Calculations on RbK3N4F2 in Cm with hybrid DFT (HSE06) yield a density of states within about 0.2 eV of the Fermi level of 0.400 states/eV per atom.
Calculations on SrMgHfPt2 in I-4m2 with optB86b-vdW yield a density of states within about 0.2 eV of the Fermi level of 0.623 states/eV per atom.